Relaxed structures from a DFT study of a Ge vacancy near the interface of SiO2 on Si0.75Ge0.25(110) strained to Si

They can include metastable forms and reference structures, such as a clean host or a free molecule. Learned potentials proposed many of the starting structures, and made any amorphous part.

A periodic cell (Ge23H6O73Si128, charge -1, net moment 1 μB), relaxed in r2SCAN:
230
Lattice="10.8886 0 0 0 11.5491 0 -0.1192 0.8476 31.2664" pbc="T T T"
Si 1.502 0.337 0.635
Si 1.518 4.105 0.557
Si 7.978 6.102 0.614
Si 7.939 2.182 0.675
Si 2.871 6.051 0.694
Si 1.474 7.915 0.667
Si 2.736 9.898 0.734
Si 2.908 2.216 0.798
Si 6.692 4.16 0.85
Si 6.716 8.055 0.837
Si 8.079 9.958 0.808
Si 6.638 0.236 0.887
Si 0.006 0.325 2.524
Si 9.495 2.225 2.506
Si 0.021 4.143 2.472
Si 9.493 6.048 2.469
Ge 0.02 7.972 2.584
Si 9.54 9.946 2.631
Si 4.029 6.068 2.734
Si 3.992 9.929 2.727
Si 5.354 0.272 2.818
Si 4.051 2.206 2.814
Ge 5.414 4.148 2.831
Ge 5.402 8.016 2.8
Si 8.166 2.221 4.535
Si 1.276 4.186 4.518
Si 8.202 6.072 4.513
Si 1.23 0.3 4.571
Si 2.666 6.071 4.631
Si 1.296 7.97 4.635
Ge 8.186 9.929 4.623
Si 6.786 0.317 4.66
Ge 2.611 2.228 4.67
Si 6.856 4.157 4.691
Si 6.819 7.972 4.691
Ge 2.642 9.931 4.67
Si 10.843 0.279 6.549
Ge 10.86 4.181 6.534
Si 4.072 6.07 6.542
Si 9.487 6.121 6.496
Si 5.457 0.293 6.605
Ge 4.068 2.24 6.622
Ge 9.452 2.202 6.581
Si 5.468 4.173 6.589
Si 5.423 8.004 6.597
Si 10.86 8.011 6.581
Si 4.073 9.936 6.605
Si 9.502 9.92 6.613
Ge 1.325 0.311 8.52
Si 6.778 0.307 8.55
Si 1.318 4.136 8.526
Si 6.76 4.133 8.538
Ge 2.708 6.079 8.518
Ge 8.107 6.097 8.457
Si 1.335 8.034 8.512
Si 2.731 9.921 8.55
Si 8.129 9.934 8.534
Si 8.12 2.227 8.609
Si 2.695 2.256 8.565
Si 6.724 8.042 8.562
Ge 9.53 6.097 10.429
Si 9.501 9.946 10.449
Ge 5.412 0.321 10.52
Si 10.827 0.325 10.493
Si 3.995 2.241 10.507
Si -0.037 4.114 10.459
Ge 5.414 4.157 10.509
Si 4.055 6.113 10.488
Si 5.4 8.031 10.525
Si -0.002 8.059 10.456
Si 4.014 9.926 10.532
Si 9.448 2.231 10.61
Si 2.639 2.225 12.422
Si 1.26 4.121 12.414
Ge 2.634 6.091 12.407
Ge 8.133 6.084 12.418
Si 6.763 8.039 12.449
Si 1.281 8.065 12.433
Ge 8.161 9.96 12.427
Si 1.262 11.879 12.439
Si 6.787 0.358 12.49
Si 6.784 4.117 12.465
Si 2.65 9.963 12.468
Si 8.17 2.249 12.684
Si 4.046 2.206 14.299
Ge 4.125 6.117 14.339
Si 9.535 6.114 14.34
Si 5.414 4.104 14.357
Si -0.021 4.178 14.397
Si -0.054 8.048 14.376
Si 5.442 8.078 14.392
Si 4.031 9.949 14.392
Si 9.474 9.953 14.427
Si 5.398 11.858 14.375
Ge 10.813 11.931 14.464
Ge 9.38 2.373 15.035
Si 1.551 4.178 16.134
Si 6.849 3.86 16.166
Ge 8.015 5.987 16.167
Si 6.743 0.477 16.275
Si 2.796 2.199 16.268
Si 2.784 6.104 16.274
Si 8.01 10.034 16.263
Si 1.409 11.855 16.331
Ge 1.321 8.01 16.352
Si 6.699 8.053 16.388
Si 2.742 9.934 16.372
Si 9.789 2.386 17.755
Si 0.253 4.271 18.003
Si 9.519 5.961 17.974
Si 5.526 4.057 18.132
Si 9.398 10.021 18.12
Si 4.112 2.199 18.228
Si 4.109 5.962 18.181
Si 10.63 8.01 18.178
Si -0.023 11.849 18.184
Si 5.444 11.811 18.211
Si 5.289 7.958 18.346
Si 3.989 9.985 18.384
O 8.546 2.797 18.792
O 8.656 5.499 19.317
H 3.181 2.261 19.397
O 6.435 4.091 19.535
O 1.019 4.383 19.477
O 8.562 10.125 19.549
O 6.423 11.714 19.545
O 3.215 5.859 19.569
O 0.791 11.68 19.623
Si 8.039 4.051 19.715
O 3.037 10.271 19.723
O 6.127 7.686 19.766
Si 1.934 5.354 20.399
Si 0.242 7.94 20.447
Si 7.441 10.852 20.444
Si 1.69 10.685 20.537
O 1.1 6.636 20.922
O 0.941 9.316 20.954
H 9.82 7.877 21.121
O 8.509 3.85 21.253
Si 6.123 8.181 21.291
O 6.694 9.695 21.304
O 8.101 11.887 21.504
O 2.41 4.539 21.706
O 1.921 11.431 21.947
O 4.64 8.224 21.97
O 6.96 7.164 22.256
O 4.886 3.921 22.487
O 3.005 2.096 22.559
Si 3.292 3.676 22.711
Si 8.765 4.484 22.716
O 9.17 6.063 22.808
Si 7.669 0.787 22.992
O 6.513 1.911 22.976
Si 2.038 0.948 23.146
O 9.965 3.681 23.428
Si 8.124 7.166 23.393
Si 6.049 3.369 23.477
O 7.354 4.318 23.517
Si 4.471 8.312 23.577
O 8.453 8.759 23.616
O 0.649 1.607 23.652
O 8.951 1.291 23.809
O 7.053 11.075 23.757
O 3.251 9.279 23.967
Si 10.175 2.263 24.18
O 4.108 6.844 24.185
O 5.858 8.847 24.237
O 2.938 4.031 24.265
Si 7.278 9.62 24.374
H 0.482 9.172 24.471
O 2.683 11.769 24.451
O 0.825 9.976 24.863
O 5.388 3.323 24.97
O 7.883 6.714 24.955
Si 2.419 10.25 24.957
Si 3.936 3.796 25.527
Si 3.611 6.685 25.724
O 10.125 2.507 25.791
O 2.009 6.944 25.836
O 7.647 9.842 25.937
O 10.291 7.118 26.108
Si 8.819 6.427 26.248
O 4.02 5.226 26.291
O 9.075 4.837 26.355
H 6.726 12.19 26.386
O 3.35 2.667 26.512
O 2.911 10.039 26.494
O 4.375 7.829 26.56
Si 0.808 7.034 26.913
Si 6.828 10.84 26.938
Si 9.483 3.403 26.974
O 5.369 10.225 27.17
Si 4.102 9.261 27.264
O 8.107 7.019 27.576
O 8.157 2.769 27.669
O 1.424 1.316 27.784
Si 2.703 2.289 27.933
O 0.881 5.766 27.891
O 1.016 8.309 27.872
O 10.518 3.563 28.214
O 7.531 10.895 28.393
O 9.913 12.043 28.55
O 2.22 3.649 28.679
O 9.711 9.443 28.729
Si 0.826 4.461 28.816
O 3.87 8.881 28.826
O 3.776 1.498 28.856
O 7.42 4.954 28.932
Si 7.484 3.356 29.024
Si 7.434 6.555 28.969
Si 0.589 12.134 28.957
O 5.956 2.859 29.114
O 5.922 7.137 29.073
Si 0.39 9.192 29.054
O 1.154 10.621 29.115
Si 8.964 10.836 29.087
Si 4.776 7.995 29.843
Si 4.819 2.081 29.944
O 8.334 2.928 30.35
O 8.321 7.011 30.265
O 0.708 1.342 30.387
O 0.588 4.855 30.368
O 0.517 8.526 30.52
O 3.792 7 30.664
O 8.85 10.946 30.69
O 5.526 0.923 30.819
O 5.531 9.016 30.842
O 4 3.069 30.929
H 3.566 10.763 30.862
H 5.596 5.037 31

A periodic cell (Ge23H6O73Si128), relaxed in r2SCAN:
230
Lattice="10.8886 0 0 0 11.5491 0 -0.1192 0.8476 31.2664" pbc="T T T"
Si 1.52 4.073 0.543
Si 1.507 0.302 0.612
Si 7.943 2.141 0.622
Si 7.974 6.055 0.611
Si 1.473 7.879 0.645
Si 2.872 6.018 0.667
Si 2.737 9.859 0.702
Si 6.645 0.191 0.841
Si 2.914 2.181 0.774
Si 6.69 4.112 0.83
Si 6.72 8.011 0.832
Si 8.087 9.91 0.795
Si 0.012 0.267 2.492
Si 9.502 2.167 2.452
Si 0.029 4.084 2.46
Si 9.501 5.986 2.455
Ge 0.022 7.911 2.565
Si 9.548 9.886 2.615
Si 4.034 6.008 2.71
Si 4 9.867 2.691
Si 5.361 0.21 2.776
Si 4.056 2.146 2.791
Ge 5.416 4.087 2.813
Ge 5.405 7.954 2.789
Si 1.242 0.221 4.529
Si 8.17 2.146 4.469
Si 1.284 4.112 4.507
Si 8.213 5.994 4.496
Si 6.795 0.24 4.615
Ge 2.617 2.152 4.648
Si 2.674 5.995 4.609
Si 1.303 7.892 4.61
Ge 8.195 9.849 4.602
Ge 2.649 9.851 4.63
Si 6.867 4.081 4.667
Si 6.831 7.892 4.672
Si 10.852 0.183 6.492
Ge 9.467 2.109 6.494
Ge -0.019 4.091 6.525
Si 4.081 5.975 6.521
Si 9.496 6.031 6.482
Si 5.457 0.198 6.552
Ge 4.08 2.154 6.595
Si 5.48 4.084 6.57
Si -0.01 7.911 6.563
Si 5.436 7.904 6.572
Si 4.089 9.833 6.555
Si 9.512 9.821 6.591
Ge 8.121 6 8.447
Ge 1.369 11.745 8.429
Si 8.118 2.117 8.483
Si 2.714 2.16 8.542
Si 1.327 4.032 8.527
Si 6.779 4.035 8.52
Ge 2.742 5.947 8.517
Si 1.361 7.912 8.497
Si 2.75 9.801 8.493
Si 8.125 9.82 8.504
Si 6.778 11.75 8.488
Si 6.715 7.926 8.55
Si 9.488 2.091 10.412
Ge 9.54 5.995 10.427
Si 0.02 7.952 10.436
Si 9.511 9.834 10.404
Si -0.015 11.747 10.369
Ge 5.397 11.758 10.444
Si 4.004 2.155 10.498
Si -0.037 4.001 10.464
Si 4.058 5.934 10.524
Si 5.365 7.883 10.51
Si 4.016 9.808 10.482
Ge 5.513 3.999 10.553
Si 1.297 11.782 12.318
Si 2.637 2.157 12.419
Ge 2.575 5.93 12.436
Ge 8.138 5.97 12.423
Si 6.713 7.897 12.431
Si 1.315 7.972 12.411
Ge 8.125 9.789 12.356
Si 2.683 9.878 12.427
Si 6.801 11.77 12.38
Si 8.389 1.928 12.495
Si 6.96 3.902 12.526
Si 1.115 3.956 12.529
Ge 10.584 0.425 14.089
Si 4.058 2.181 14.301
Si 5.47 4.059 14.344
Ge 4.106 6.048 14.338
Si -0.013 7.986 14.345
Si 9.473 9.87 14.317
Si 5.461 11.857 14.306
Si 9.509 6.084 14.359
Si 5.397 8.045 14.384
Si 4.032 9.962 14.376
Si 10.588 3.99 14.577
Ge 8.615 2.552 15.981
Si 1.173 0.439 16.142
Si 6.999 0.526 16.092
Si 2.733 2.213 16.232
Si 1.421 4.152 16.203
Si 6.828 4.177 16.248
Ge 8.054 6.206 16.226
Si 8.107 10.019 16.216
Si 2.717 6.076 16.258
Si 2.613 10.056 16.282
Ge 1.311 8.035 16.352
Si 6.671 8.156 16.37
Si 5.598 11.946 18.043
Si 4.142 2.241 18.143
Si 9.712 2.437 18.14
Si 9.508 6.013 18.079
Si 9.42 10.038 18.149
Si 5.481 4.168 18.196
Si 0.225 4.29 18.155
Si 4.06 6.054 18.17
Si 4.037 10.157 18.223
Si -0.049 11.903 18.184
Si 10.67 8.041 18.251
Si 5.252 8.059 18.307
O 8.522 2.804 19.227
H 3.298 2.18 19.374
O 8.575 5.561 19.373
O 6.465 11.785 19.437
O 8.536 10.149 19.544
O 0.933 11.706 19.495
O 6.347 4.179 19.613
O 1.055 4.456 19.578
O 3.198 5.995 19.571
O 6.054 7.806 19.748
O 3.282 10.559 19.652
Si 7.938 4.164 19.904
Si 7.423 10.93 20.415
Si 1.98 5.447 20.47
Si 0.392 8.067 20.506
Si 1.889 10.82 20.46
O 1.282 9.377 20.837
O 1.131 6.707 21.014
H 10.014 8.176 21.255
Si 6.093 8.281 21.289
O 6.628 9.81 21.276
O 8.33 4.077 21.45
O 8.069 11.975 21.464
O 2.535 4.634 21.736
O 2.007 11.6 21.862
O 4.622 8.281 21.983
O 6.99 7.292 22.236
O 3.144 2.194 22.592
O 4.99 4.068 22.597
Si 3.397 3.779 22.768
Si 8.765 4.63 22.89
O 9.185 6.203 22.911
Si 7.718 0.891 22.973
O 6.606 2.054 23.007
Si 2.128 1.055 23.12
O 10.021 3.792 23.439
Si 8.114 7.314 23.426
O 0.747 1.747 23.61
Si 6.119 3.467 23.604
Si 4.457 8.379 23.594
O 8.435 8.904 23.627
O 9.065 1.349 23.706
O 7.419 4.415 23.785
O 7.072 11.21 23.766
O 3.209 9.308 23.979
Si 10.246 2.347 24.145
O 4.146 6.899 24.203
O 5.836 8.976 24.219
O 2.977 4.112 24.305
Si 7.252 9.752 24.386
O 2.716 11.816 24.412
O 0.799 10.143 24.816
H 0.365 9.293 24.904
O 7.867 6.869 24.991
Si 2.401 10.319 24.955
O 5.395 3.328 25.058
Si 3.947 3.844 25.584
Si 3.636 6.73 25.738
O 10.143 2.56 25.757
O 2.027 6.955 25.84
O 7.607 9.945 25.952
O 10.309 7.171 26.113
Si 8.824 6.494 26.25
O 9.084 4.899 26.314
O 4.058 5.282 26.331
H 6.71 0.733 26.486
O 3.311 2.717 26.535
O 2.88 10.08 26.493
O 4.38 7.897 26.558
Si 9.479 3.455 26.931
Si 0.827 7.041 26.918
Si 6.793 10.912 26.987
O 5.323 10.312 27.187
Si 4.079 9.316 27.273
O 8.148 2.807 27.604
O 8.129 7.045 27.599
O 1.395 1.325 27.778
Si 2.673 2.296 27.946
O 0.888 5.778 27.899
O 1.043 8.325 27.864
O 10.493 3.597 28.19
O 7.505 10.882 28.438
O 9.889 12.035 28.546
O 2.191 3.642 28.716
O 9.712 9.432 28.696
O 3.75 1.485 28.845
Si 0.804 4.47 28.82
O 3.863 8.905 28.831
O 7.383 4.953 28.901
Si 0.565 12.133 28.948
Si 7.468 3.354 28.972
Si 7.426 6.553 28.964
Si 0.388 9.19 29.044
O 5.948 2.83 29.066
O 5.919 7.149 29.057
O 1.141 10.625 29.116
Si 8.959 10.814 29.087
Si 4.767 7.993 29.83
Si 4.821 2.054 29.913
O 8.322 2.912 30.293
O 8.317 6.976 30.268
O 0.689 1.335 30.381
O 0.554 4.852 30.374
O 0.507 8.508 30.503
O 3.782 6.981 30.633
O 8.884 10.891 30.696
O 5.536 0.886 30.772
H 3.567 10.721 30.832
O 4.021 3.036 30.921
O 5.521 8.99 30.854
H 5.588 5.008 30.987

A periodic cell (Ge23H6O73Si128, charge +1, net moment 1 μB), relaxed in r2SCAN:
230
Lattice="10.8886 0 0 0 11.5491 0 -0.1192 0.8476 31.2664" pbc="T T T"
Si 1.523 4.107 0.533
Si 1.506 0.336 0.606
Si 7.945 2.176 0.63
Si 7.984 6.095 0.608
Si 1.478 7.913 0.646
Si 2.876 6.05 0.669
Si 2.739 9.896 0.698
Si 2.914 2.215 0.765
Si 6.698 4.153 0.823
Si 6.727 8.05 0.829
Si 8.087 9.952 0.794
Si 6.646 0.231 0.855
Si 0.029 4.14 2.447
Si 0.017 0.324 2.499
Si 9.507 2.222 2.455
Si 9.506 6.046 2.453
Ge 0.028 7.97 2.566
Si 9.554 9.944 2.61
Si 4.038 6.066 2.707
Si 3.998 9.924 2.691
Si 5.357 0.266 2.784
Si 4.056 2.202 2.785
Ge 5.417 4.142 2.8
Ge 5.406 8.013 2.784
Si 1.244 0.297 4.541
Si 8.166 2.218 4.465
Si 1.286 4.188 4.486
Si 8.209 6.071 4.485
Si 6.795 0.313 4.617
Ge 2.618 2.226 4.64
Si 2.675 6.07 4.599
Si 1.305 7.969 4.608
Ge 2.649 9.928 4.633
Ge 8.197 9.924 4.594
Si 6.866 4.156 4.653
Si 6.829 7.973 4.666
Si 10.854 0.276 6.512
Ge 9.47 2.202 6.49
Ge -0.021 4.185 6.494
Si 5.472 4.173 6.545
Si 4.085 6.075 6.503
Si 9.492 6.126 6.466
Si 5.459 0.288 6.553
Ge 4.079 2.24 6.588
Si -0.015 8.006 6.553
Si 5.434 8.006 6.567
Si 4.08 9.932 6.565
Si 9.516 9.919 6.581
Ge 8.11 6.114 8.425
Ge 1.341 0.308 8.482
Si 6.786 0.302 8.492
Si 8.108 2.229 8.472
Si 2.707 2.255 8.53
Si 1.335 4.142 8.477
Si 6.772 4.147 8.49
Ge 2.73 6.074 8.477
Si 1.347 8.033 8.486
Si 6.721 8.059 8.536
Si 2.738 9.92 8.508
Si 8.143 9.932 8.498
Ge 5.396 0.314 10.439
Si 9.496 2.235 10.415
Si -0.013 4.137 10.403
Ge 9.538 6.109 10.389
Si 0.019 8.059 10.432
Si 9.506 9.941 10.418
Si 10.845 0.311 10.453
Si 3.993 2.238 10.488
Ge 5.422 4.144 10.455
Si 4.075 6.127 10.451
Si 5.392 8.05 10.5
Si 3.977 9.938 10.517
Si 8.043 2.231 12.255
Si 2.648 2.23 12.415
Si 1.29 4.139 12.357
Si 6.79 4.163 12.449
Ge 2.668 6.101 12.367
Ge 8.143 6.115 12.378
Si 6.729 8.035 12.434
Si 1.303 8.073 12.411
Ge 8.169 9.92 12.395
Si 6.773 11.849 12.431
Si 1.187 0.391 12.465
Si 2.618 10.006 12.479
Si 4.053 2.188 14.303
Si 5.428 4.084 14.34
Si -0.014 4.211 14.291
Ge 4.102 6.089 14.337
Si 9.53 6.128 14.304
Si 5.415 11.842 14.338
Si -0.008 8.041 14.355
Si 5.417 8.056 14.39
Si 4.016 9.949 14.392
Si 9.464 9.92 14.405
Ge 10.634 0.458 14.491
Ge 8.536 2.044 15.909
Si 6.929 3.975 16.129
Si 1.46 4.118 16.119
Ge 8.094 6.044 16.183
Si 6.847 11.846 16.201
Si 2.777 2.188 16.258
Si 2.727 6.057 16.255
Si 8.064 9.864 16.277
Si 1.315 11.897 16.331
Ge 1.312 8 16.363
Si 6.671 7.99 16.386
Si 2.685 9.963 16.351
Si 0.216 4.206 18.042
Si 9.539 5.946 18.041
Si 9.726 2.32 18.059
Si 5.575 4.055 18.107
Si 4.106 5.933 18.136
Si 4.167 2.19 18.172
Si 10.678 7.979 18.245
Si 9.413 9.963 18.179
Si 5.522 11.82 18.164
Si 4.018 10.014 18.333
Si -0.023 11.805 18.272
Si 5.267 7.939 18.352
O 8.558 2.757 19.137
H 3.302 2.23 19.388
O 8.634 5.505 19.352
O 6.407 4.128 19.537
O 1.063 4.319 19.461
O 3.271 5.748 19.537
O 6.467 11.726 19.504
O 8.543 10.084 19.576
O 0.869 11.597 19.635
O 3.189 10.37 19.723
O 6.084 7.697 19.775
Si 7.991 4.103 19.863
Si 1.994 5.269 20.397
Si 0.377 7.914 20.504
Si 7.436 10.856 20.463
Si 1.826 10.675 20.57
O 1.179 6.561 20.912
O 1.181 9.247 20.943
H 9.974 7.917 21.213
Si 6.099 8.194 21.314
O 6.636 9.723 21.293
O 8.373 3.996 21.407
O 8.097 11.898 21.501
O 2.481 4.45 21.682
O 4.62 8.213 21.985
O 1.995 11.457 21.957
O 6.985 7.203 22.257
O 3.141 2.072 22.617
O 4.962 3.97 22.551
Si 3.374 3.664 22.748
Si 8.763 4.561 22.865
O 9.189 6.133 22.905
Si 7.716 0.824 23.004
O 6.606 1.988 23.002
Si 2.109 0.964 23.175
O 10 3.716 23.441
Si 8.12 7.24 23.436
O 0.73 1.679 23.628
Si 6.099 3.407 23.572
Si 4.454 8.325 23.598
O 8.436 8.834 23.624
O 7.392 4.369 23.722
O 9.048 1.281 23.765
O 7.055 11.138 23.772
O 3.217 9.269 23.981
Si 10.235 2.286 24.171
O 4.133 6.85 24.208
O 5.841 8.902 24.22
O 2.962 4.05 24.275
Si 7.255 9.68 24.391
O 2.688 11.757 24.486
O 0.79 10.046 24.828
H 0.368 9.185 24.856
O 5.383 3.296 25.031
O 7.87 6.805 24.997
Si 2.387 10.242 24.978
Si 3.932 3.802 25.56
Si 3.633 6.695 25.747
O 10.15 2.525 25.779
O 2.031 6.963 25.852
O 7.611 9.885 25.956
O 10.314 7.154 26.104
O 9.102 4.872 26.328
O 4.028 5.233 26.319
Si 8.837 6.464 26.256
H 6.719 12.239 26.439
O 3.31 2.678 26.524
O 2.866 9.999 26.512
O 4.404 7.843 26.573
Si 9.489 3.429 26.949
Si 0.824 7.033 26.923
Si 6.794 10.877 26.965
O 5.321 10.282 27.164
Si 4.092 9.27 27.272
O 8.149 2.797 27.62
O 8.147 7.035 27.601
O 1.402 1.309 27.784
Si 2.678 2.281 27.943
O 0.889 5.753 27.879
O 1.019 8.3 27.895
O 10.499 3.571 28.211
O 7.495 10.882 28.424
O 9.885 12.038 28.537
O 2.199 3.63 28.712
O 9.695 9.435 28.713
Si 0.813 4.457 28.815
O 3.874 8.889 28.836
O 3.758 1.487 28.856
O 7.408 4.959 28.924
Si 7.477 3.36 28.983
Si 7.449 6.56 28.971
Si 0.559 12.13 28.951
O 5.952 2.849 29.077
O 5.943 7.154 29.075
Si 0.37 9.189 29.057
O 1.128 10.621 29.13
Si 8.947 10.825 29.079
Si 4.786 7.998 29.838
Si 4.822 2.074 29.917
O 8.327 2.919 30.308
O 8.339 7 30.272
O 0.676 1.343 30.382
O 0.568 4.867 30.365
O 0.488 8.525 30.528
O 3.805 6.992 30.653
O 8.867 10.931 30.689
O 5.535 0.917 30.793
H 3.576 10.759 30.835
O 4.023 3.066 30.92
O 5.528 9.016 30.853
H 5.596 5.042 30.981

A periodic cell (Ge23H6O73Si128, charge +2), relaxed in r2SCAN:
230
Lattice="10.8886 0 0 0 11.5491 0 -0.1192 0.8476 31.2664" pbc="T T T"
Si 1.518 4.102 0.526
Si 1.502 0.33 0.593
Si 7.94 2.168 0.62
Si 7.979 6.087 0.601
Si 1.473 7.907 0.637
Si 2.873 6.043 0.66
Si 2.735 9.889 0.686
Si 6.641 0.224 0.848
Si 2.912 2.208 0.756
Si 6.692 4.146 0.815
Si 6.722 8.046 0.822
Si 8.085 9.946 0.785
Si 9.501 2.215 2.446
Si 0.025 4.131 2.44
Si 9.5 6.039 2.447
Si 0.014 0.315 2.489
Ge 0.024 7.96 2.558
Si 9.55 9.938 2.603
Si 4.033 6.059 2.7
Si 3.989 9.916 2.68
Si 5.351 0.255 2.776
Si 4.05 2.195 2.779
Ge 5.413 4.132 2.791
Ge 5.401 8.004 2.777
Si 1.236 0.288 4.532
Si 8.159 2.208 4.452
Si 1.28 4.18 4.478
Si 8.204 6.061 4.477
Si 6.789 0.305 4.609
Ge 2.611 2.215 4.633
Si 6.859 4.149 4.646
Si 2.669 6.06 4.59
Si 1.298 7.961 4.6
Ge 2.644 9.917 4.624
Ge 8.193 9.914 4.585
Si 6.823 7.966 4.659
Si 5.453 0.277 6.544
Si 10.845 0.264 6.502
Ge 9.459 2.193 6.481
Si 5.467 4.162 6.537
Ge 10.859 4.173 6.484
Si 4.079 6.066 6.494
Si 9.485 6.118 6.458
Si -0.021 7.996 6.545
Ge 4.073 2.231 6.579
Si 5.428 7.995 6.559
Si 4.074 9.924 6.555
Si 9.505 9.909 6.575
Ge 8.105 6.102 8.417
Ge 1.333 0.298 8.469
Si 6.778 0.292 8.484
Si 2.701 2.241 8.52
Si 8.099 2.217 8.463
Si 1.33 4.131 8.464
Si 6.766 4.139 8.484
Ge 2.72 6.063 8.465
Si 1.34 8.025 8.477
Si 6.712 8.043 8.531
Si 2.733 9.909 8.498
Si 8.133 9.918 8.495
Ge 5.394 0.3 10.433
Si 10.842 0.3 10.441
Si 9.485 2.222 10.41
Si -0.03 4.125 10.382
Si 4.06 6.104 10.44
Ge 9.535 6.106 10.381
Si 0.015 8.053 10.423
Si 9.5 9.933 10.412
Si 3.993 2.226 10.474
Ge 5.418 4.13 10.451
Si 5.38 8.029 10.5
Si 3.977 9.925 10.502
Si 8.057 2.233 12.264
Si 1.288 4.096 12.323
Si 1.208 0.365 12.439
Si 2.665 2.204 12.412
Si 6.783 4.153 12.442
Ge 2.659 6.092 12.382
Ge 8.129 6.107 12.359
Si 6.722 8.033 12.431
Si 1.296 8.065 12.405
Ge 8.163 9.918 12.387
Si 6.774 11.853 12.42
Si 2.632 9.984 12.471
Si 4.061 2.189 14.305
Si 5.433 4.085 14.343
Si 0.087 4.346 14.303
Ge 4.102 6.085 14.345
Si 9.48 6.147 14.307
Si 5.423 11.842 14.33
Si 0.002 8.046 14.36
Si 5.418 8.056 14.394
Si 9.456 9.926 14.397
Si 4.019 9.951 14.393
Ge 10.705 0.423 14.469
Ge 8.531 2.108 15.938
Si 6.905 4.004 16.156
Si 1.476 4.096 16.167
Ge 8.084 6.065 16.212
Si 6.861 11.873 16.189
Si 2.799 2.17 16.266
Si 2.725 6.067 16.26
Si 8.077 9.887 16.282
Si 1.325 11.891 16.345
Ge 1.306 8.006 16.378
Si 6.67 8.018 16.392
Si 2.699 9.96 16.36
Si 9.73 2.328 18.088
Si 5.559 4.071 18.139
Si 0.213 4.217 18.08
Si 9.54 5.961 18.062
Si 4.17 2.195 18.191
Si 4.098 5.951 18.16
Si 9.417 9.968 18.193
Si 5.539 11.836 18.164
Si 10.684 7.988 18.27
Si 4.033 10.029 18.34
Si -0.02 11.808 18.286
Si 5.272 7.953 18.363
O 8.548 2.769 19.146
H 3.29 2.217 19.396
O 8.625 5.514 19.358
O 1.071 4.332 19.484
O 6.488 11.736 19.494
O 6.402 4.14 19.558
O 3.25 5.792 19.55
O 8.544 10.081 19.582
O 0.88 11.602 19.638
O 3.208 10.4 19.722
O 6.087 7.699 19.778
Si 7.988 4.113 19.884
Si 1.993 5.288 20.428
Si 0.384 7.932 20.534
Si 7.439 10.861 20.472
Si 1.845 10.691 20.579
O 1.161 6.567 20.944
O 1.216 9.254 20.942
H 9.979 7.963 21.235
Si 6.099 8.198 21.322
O 6.624 9.732 21.286
O 8.387 4.004 21.419
O 8.101 11.904 21.502
O 2.499 4.462 21.695
O 4.617 8.21 21.984
O 2.009 11.475 21.959
O 6.994 7.21 22.254
O 3.158 2.083 22.622
O 4.977 3.982 22.562
Si 3.391 3.674 22.764
Si 8.776 4.57 22.88
O 9.197 6.143 22.906
Si 7.727 0.832 23.01
O 6.618 1.997 23.005
Si 2.126 0.977 23.185
O 10.017 3.727 23.447
Si 8.124 7.248 23.439
O 0.746 1.692 23.632
Si 6.112 3.413 23.585
Si 4.452 8.327 23.6
O 8.437 8.842 23.625
O 7.406 4.374 23.734
O 9.065 1.29 23.755
O 7.066 11.146 23.775
O 3.215 9.272 23.978
Si 10.248 2.294 24.174
O 4.137 6.852 24.209
O 5.842 8.911 24.208
O 2.974 4.056 24.287
Si 7.255 9.687 24.395
O 2.701 11.761 24.489
O 0.789 10.063 24.814
H 0.355 9.209 24.874
O 5.394 3.299 25.041
O 7.872 6.809 24.998
Si 2.386 10.246 24.977
Si 3.944 3.807 25.573
O 10.155 2.525 25.781
Si 3.641 6.698 25.751
O 2.038 6.961 25.855
O 7.601 9.885 25.961
O 10.317 7.151 26.102
O 9.101 4.871 26.325
O 4.041 5.24 26.328
Si 8.84 6.464 26.255
H 6.722 12.244 26.442
O 3.317 2.682 26.532
O 2.855 9.996 26.511
O 4.41 7.852 26.569
Si 9.487 3.428 26.946
Si 0.827 7.028 26.921
Si 6.786 10.882 26.968
O 5.309 10.298 27.166
Si 4.088 9.275 27.27
O 8.145 2.795 27.613
O 8.149 7.032 27.601
O 1.399 1.305 27.778
Si 2.675 2.277 27.943
O 0.891 5.747 27.877
O 1.016 8.295 27.894
O 10.492 3.569 28.213
O 7.486 10.879 28.429
O 9.88 12.034 28.53
O 2.194 3.622 28.72
O 9.688 9.431 28.712
Si 0.809 4.452 28.812
O 3.87 8.887 28.833
O 3.75 1.478 28.859
O 7.405 4.955 28.929
Si 0.553 12.126 28.941
Si 7.473 3.355 28.975
Si 7.447 6.555 28.966
O 5.949 2.842 29.074
O 5.941 7.151 29.073
Si 0.363 9.184 29.052
O 1.121 10.617 29.131
Si 8.941 10.823 29.074
Si 4.782 7.994 29.831
Si 4.82 2.066 29.912
O 8.323 2.911 30.303
O 8.335 6.997 30.271
O 0.668 1.339 30.376
O 0.561 4.864 30.363
O 0.48 8.518 30.524
O 3.802 6.987 30.648
O 8.867 10.931 30.686
O 5.531 0.907 30.789
H 3.578 10.752 30.828
O 4.027 3.058 30.922
O 5.521 9.009 30.853
H 5.586 5.035 30.977
